DFT results

Q: What does DFT-PBEsol give for tetragonal TaHfMoRh (P4mm)?
A: The heat of formation is -0.4 eV per atom.

Q: What does DFT-r2SCAN give for trigonal Cs2AgRhCl6 (P-3m1) ((10-10) biaxial strain, ε = +1%)?
A: The unit-cell parameter c is 6.613 Å, the mass per unit volume is 3.814 g/cm3, the ⟨dNN⟩ is 2.657 Å, the minimum first-shell coordination distance d_min of Cs is 3.607 Å, the maximum first-shell Cs–neighbour separation r_max is 3.647 Å and the strain component in the direction normal to (10-10) is -0.350 %.

Task: estimate the DFT-HSE06 result for rhombohedral BaTiO3 ((0001) biaxial strain, ε = +0.8%).
Answer: calculated smallest direct gap 4.417 eV
Experiment gives unstrained BaTiO3 (tetragonal, P4mm) a smallest direct gap of 3.13 eV (single crystal, 298 K, from k^2 extrapolation, optical absorption edge).

Task: estimate the DFT-HSE06 result for rhombohedral Pb4SnSSe4 (R3m).
Answer: heat of formation -0.6 eV per atom

Q: What does DFT-r2SCAN give for tetragonal Mn4CP (I422)?
A: The calculated band gap is 0.0 eV.

Task: estimate the DFT-HSE06 result for CuO (P42/mmc) (+4.5% biaxial strain in the (100) plane).
Answer: density of states within about 0.2 eV of the Fermi energy 0.406 states/eV per atom, average electron speed at the Fermi level 3.333 10⁵ m/s, strain-induced change in total energy 30.99 meV per atom and average in-plane stress (tensile positive) 8.501 GPa

Q: What does HSE06+D3(BJ) give for trigonal VTaCSe2 (P3m1) ((11-20) biaxial strain, ε = -0.75%)?
A: The density of states within about 0.2 eV of the Fermi energy is 0.145 states/eV per atom, the strain-induced change in total energy is 1.222 meV per atom and the average in-plane stress (tensile positive) is -1.862 GPa.

Task: estimate the r²SCAN+D3(BJ)-ATM result for Na3TaSe4 (I-42m).
Answer: cell volume per atom 31 Å³ per atom

Q: What does PET-OMAD-S (machine-learned potential) give for orthorhombic Ga3AlP2As2 (Fmm2) ([010]–[001] shear strain: +1.8%)?
A: The strain-induced change in total energy is 1.182 meV per atom and the shear stress is 0.966 GPa.

Task: estimate the DFT-HSE06 result for monoclinic Ba2SiF8 (C2/m).
Answer: calculated smallest direct gap 8.464 eV

Q: What does G0W0+BSE give for cristobalite-type BAsO4 (I-4) ((110) biaxial strain, ε = -1.2%)?
A: The lowest direct exciton binding energy is 1.744 eV, the energy of the first bright exciton is 6.717 eV and the real part of the complex refractive index at 589 nm with excitonic effects is 1.713.
In the lab, unstrained BAsO4 (tetragonal, I-4) shows a refractive index of 1.68 (at 589 nm).

Q: What does HISS give for Cu2InGaSe3S (P1)?
A: The cell volume per atom is 22 Å³ per atom.

Task: estimate the DFT-r2SCAN result for rhombohedral MgZn4S4Se (R3m) ((0001) biaxial strain, ε = +1%).
Answer: cell volume per atom 21 Å³ per atom

Q: What does DFT-PBEsol give for tetragonal Ru3RhSn8 (P422) ((100) biaxial strain, ε = +2%)?
A: The unit-cell parameter c is 5.807 Å, the mass per unit volume is 9.499 g/cm3, the ⟨dNN⟩ is 2.780 Å, the minimum first-shell coordination distance d_min of Sn is 2.770 Å, the maximum first-shell Sn–neighbour separation r_max is 3.628 Å and the strain component in the direction normal to (100) is -1.448 %.

Task: estimate the DFT-PBEsol result for monoclinic AlInSSe2 (Cc).
Answer: mean clamped-ion dielectric constant 6.514 and static refractive index n(0) averaged over directions 2.552

Task: estimate the DFT-r2SCAN result for Cu2HgCl2Br2 (C2) (remark: without LO-TO splitting).
Answer: highest-frequency Γ mode without LO–TO splitting 246 cm-1